rev-vdW-DF2 on r2SCAN+rVV10 geometries run on one H2O molecule on free-standing monolayer 1H-MoS2 with two S vacancies, one in each face and as close as they can be, dissociated and chemisorbed (remark: one such state, which may not be the lowest) finished: total magnetization = 2 μ_B
HSE06 run on interstitial hydrogen near the interface between amorphous Al2O3 and the underlying amorphous InGa3Zn2O8, 0.6 Å from interface 1 in a-InGa3Zn2O8, bonded to 1 O for q = +1 and to 1 Ga + 1 Zn for q = -1 (remark: one site in one model; its depth differs with its charge) finished: net spin magnetic moment in charge state -1 = 0.00 μ_B, shortest bond length of the H atom, to Ga, charge state -1 = 1.564 Å, intrinsic atomic orbital charge, H atom, q = -1 = -0.24 e